According to DFT (PBEsol), BeAl2SiN4 (space group I-42m) (remark: doubtful: two programs disagree under PBEsol) has a κ_L,c(300 K) of 120.0 W m⁻¹ K⁻¹.